Computed values

## GaMe3 adsorbed on bare rutile SnO2(110), coverage 0.78 per nm², intact
rev-vdW-DF2//r2SCAN+rVV10 results
remark: not checked against measurements; depends on the slab's thickness; at best metastable, as a reacted form is lower in r2SCAN+rVV10
Ead (negative values indicate attraction to the surface): -0.95 eV

## O₃ on the TiN(111) surface passivated by a complete layer of NH where the next N layer would be, molecularly adsorbed at 1.08 per nm²
r2SCAN+rVV10 results
remark: not checked against measurements; an idealized termination; at best metastable, as a reacted form is lower in r2SCAN+rVV10; a bond of the surface opens
Ead (negative values indicate attraction to the surface): -3.21 eV

## HCl adsorbed on the amorphous InGaZnO₄ surface carrying 6.9 OH per square nanometre, molecularly adsorbed at 0.86 per nm²
RPA+rSE@PBEsol//r2SCAN+rVV10 results
remark: not checked against measurements; one small patch, and a learned potential made the glass; the surface is metastable, as it has a lower form; at best metastable, as a reacted form is lower in r2SCAN+rVV10
Ead (negative values indicate attraction to the surface): -0.27 eV

## BuPO3H2 adsorbed on bare Mo(110), molecularly adsorbed at 0.65 per nm²
rev-vdW-DF2 results
remark: the same calculation in r2SCAN+rVV10 missed its lab check
Ead (negative values indicate attraction to the surface): -1.79 eV

## WH2Cp2 adsorbed on W(110)
r2SCAN+rVV10//rev-vdW-DF2 results
remark: the same calculation in rev-vdW-DF2 missed its lab check; some starts fell apart, so it may be short-lived
adsorption energy, with more negative values meaning stronger binding: -5.53 eV
formation energy, ΔE_form, using solid W, CH₄ gas and H₂ gas as references: 8.08 eV

## CF2 adsorbed on bare In0.5Ga0.5As(110), coverage 0.69 per nm², intact
r2SCAN+rVV10 results
remark: this method missed its lab check; the alloy is an ordered stand-in; a bond of the surface opens
Ead (negative values indicate attraction to the surface): -1.50 eV

## Sn(NMe2)4 adsorbed on β-Si3N4(0001) with 6.0 NH2 and 6.0 NH per nm², coverage 0.67 per nm², intact
ωB97M-V//r2SCAN+rVV10 results
remark: not checked against measurements
Ead (negative values indicate attraction to the surface): -0.94 eV

## HI on the hydroxylated (-111) facet of monoclinic-phase ZrO₂ bearing 4.5 bridging OH nm⁻², molecularly adsorbed at 0.75 per nm²
ωB97M-V//r2SCAN+rVV10 results
remark: not checked against measurements; at best metastable, as a reacted form is lower in r2SCAN+rVV10
Ead (negative values indicate attraction to the surface): -0.52 eV

## RuCp2 adsorbed on fluorinated α-Al2O3(0001), with 15.3 bridging F per nm², coverage 0.73 per nm², intact
RPA+rSE@PBEsol//r2SCAN+rVV10 results
remark: not checked against measurements
Ead (negative values indicate attraction to the surface): -0.36 eV

## imidazole adsorbed on bare monoclinic WO3(001), coverage 0.92 per nm², intact
r2SCAN+rVV10 results
Ead (negative values indicate attraction to the surface): -1.70 eV

## Ni(Me-amd)2 adsorbed on Al/Ni-terminated NiAl(110), Me-amd: N,N'-dimethylacetamidinate
rev-vdW-DF2 results
remark: this method missed its lab check
adsorption energy, with more negative values meaning stronger binding: -3.33 eV
formation energy w.r.t. Ni(s) + CH₄(g) + NH₃(g) + H₂(g): 7.11 eV

## Al/Sc-terminated Al₃Sc(111) with adsorbed H₂
r2SCAN+rVV10//rev-vdW-DF2 results
remark: the same calculation in rev-vdW-DF2 missed its lab check
adsorption energy, with more negative values meaning stronger binding: -0.30 eV

## SiH₂Cl₂/NiSi(010) (Ni/Si-terminated, axis convention b < a < c)
RPBE//rev-vdW-DF2 results
remark: the same calculation in rev-vdW-DF2 missed its lab check
adsorption energy, with more negative values meaning stronger binding: -0.13 eV
E_form (ref. HCl(g), SiH₄(g), H₂(g)): -1.55 eV

## H₂O/hydroxylated wz-ZnO(0001) with a bridging OH coverage of 5.6 nm⁻², molecularly adsorbed at 0.92 per nm²
RPBE-D3//r2SCAN+rVV10 results
remark: not checked against measurements; the slab has an unscreened polarization field; a bond of the surface opens
Ead (negative values indicate attraction to the surface): -1.22 eV

## AlMe2Cl adsorbed on fluorinated hexagonal La2O3(0001), with 15.0 F per nm², molecularly adsorbed at 0.83 per nm²
RPBE-D3//r2SCAN+rVV10 results
remark: not checked against measurements; one of several forms of this termination; counts from the monomer, though the vapour can be largely dimers; the surface is metastable, as it has a lower form
Ead (negative values indicate attraction to the surface): -1.30 eV

## Mo(NtBu)2(NMe2)2 adsorbed on hydroxylated anatase TiO2(001), with 4.7 terminal OH per nm², molecularly adsorbed at 0.39 per nm²
r2SCAN+rVV10 results
remark: not checked against measurements; the real surface's reconstruction is left out
Ead (negative values indicate attraction to the surface): -2.03 eV

## SiF₂ adsorbed on the bare (111) facet of Cu, molecularly adsorbed at 1.14 per nm²
r2SCAN+rVV10 results
remark: this method missed its lab check; a lower site may have been missed
Ead (negative values indicate attraction to the surface): -2.15 eV

## NO at the OH-terminated 4H-SiC(0001) surface, one OH per topmost Si, molecularly adsorbed at 1.02 per nm²
rev-vdW-DF2//r2SCAN+rVV10 results
remark: not checked against measurements; an idealized termination
Ead (negative values indicate attraction to the surface): -0.13 eV

## C2H6 adsorbed on Si(100)-(2×1), with one F on each dimer atom, coverage 0.85 per nm², intact
rev-vdW-DF2//r2SCAN+rVV10 results
remark: not checked against measurements
Ead (negative values indicate attraction to the surface): -0.14 eV

## atomic Br adsorbed on Si-terminated C49-TiSi2(021) (axes a < c < b)
rev-vdW-DF2 results
remark: this method missed its lab check
adsorption energy, with more negative values meaning stronger binding: -3.29 eV
ΔE_form (ref. HBr(g) and H₂(g)): -1.61 eV

## Pt(acac)2 adsorbed on Si-terminated PtSi(011) (axes b < a < c), acac: acetylacetonate
RPBE//rev-vdW-DF2 results
remark: the same calculation in rev-vdW-DF2 missed its lab check
adsorption energy, with more negative values meaning stronger binding: -0.41 eV
formation energy w.r.t. Pt(s) + CH₄(g) + H₂O(g) + H₂(g): 13.35 eV

## RuCp2 adsorbed on Ru(0001)
optB88-vdW//rev-vdW-DF2 results
remark: the same calculation in rev-vdW-DF2 missed its lab check
adsorption energy, with more negative values meaning stronger binding: -1.08 eV
formation energy, ΔE_form, using solid Ru, CH₄ gas and H₂ gas as references: 10.89 eV

## MeSH adsorbed on bare Rh(111), molecularly adsorbed at 1.01 per nm²
vdW-DF2 results
remark: the same calculation in r2SCAN+rVV10 missed its lab check; at best metastable, as a reacted form is lower in r2SCAN+rVV10
Ead (negative values indicate attraction to the surface): -0.73 eV

## HfCl₄ adsorbed on AlN(0001), F-terminated at θ = 3/4 with respect to top Al, molecularly adsorbed at 1.00 per nm²
RPBE-D3//r2SCAN+rVV10 results
remark: not checked against measurements; the slab has an unscreened polarization field; a bond of the surface opens
Ead (negative values indicate attraction to the surface): -2.74 eV